{"formula": "Tl4O4Cl2IBr", "sg": "Fmm2", "xc": "LDA", "Tl2O2ClBr–Tl2O2ClI mixing energy (Pmm2 endmembers as reference) [meV per atom]": -2.699}